tetragonal Cd3BeS4 (I-42m, no. 121), (110) surface by DFT (r2SCAN) -> surface energy 0.50 J m⁻²
orthorhombic Ge3Se4 (P212121, no. 19), (100) surface by r2SCAN+rVV10 -> surface energy 0.19 J m⁻²
monoclinic TaV2C (Cm, no. 8), (100) surface by DFT (r2SCAN) -> surface energy 2.11 J m⁻²
orthorhombic Pr2Zr3O8Br2 (Pbcn, no. 60), (010) surface by DFT (r2SCAN) -> surface energy 0.58 J m⁻²
Pb5Zr2Ti3O15 (Cm), (010) surface by DFT (r2SCAN) -> surface energy 0.96 J m⁻²
monoclinic CaAl(HAsO4)(AsO4)·2H2O (P21, no. 4), (011) surface by r2SCAN+rVV10 -> surface energy 0.70 J m⁻²
CoAlO3 (P21/m), (001) surface, no spin by r2SCAN+U+rVV10 -> surface energy 0.58 J m⁻²
orthorhombic ZrGaGe (Cmcm, no. 63), (021) surface by DFT (r2SCAN) -> surface energy 1.31 J m⁻²
hexagonal Nb2PdAl3 (P63/mmc, no. 194), (11-22) surface by DFT (r2SCAN) -> surface energy 2.32 J m⁻²
orthorhombic Ca2In (Pnma, no. 62), (101) surface by DFT (r2SCAN) -> surface energy 0.72 J m⁻²
AlB2-type YB2 (P6/mmm), (21-31) surface by DFT (r2SCAN) -> surface energy 1.98 J m⁻²
La10Sb3Te3 (P-62m), (11-20) surface by r2SCAN+rVV10 -> surface energy 1.03 J m⁻²
tetragonal NdMn4Si2 (P42/mnm, no. 136), (310) surface by DFT (r2SCAN) -> surface energy 1.69 J m⁻²
tetragonal Zr4PtAl (I422, no. 97), (112) surface by DFT (r2SCAN) -> surface energy 1.81 J m⁻²
Tb3Ir3Ga8 (Immm), (013) surface by DFT (r2SCAN) -> surface energy 1.44 J m⁻²
orthorhombic Ta2NbC3 (Immm, no. 71), (010) surface by DFT (r2SCAN) -> surface energy 1.66 J m⁻²